We ran PET-OMat-S (machine-learned potential) on La2Ag3Zn [Cm] and found that its frequency of the lowest Γ-point optical mode (negative values denote imaginary frequencies) is 37.86 cm^-1.

We ran HSE06 on Cd3Zn3S2Se4 [P3m1] (+1.6% uniaxial strain along [1-100]) and found that its volume per atom is 25.0 Å³/atom.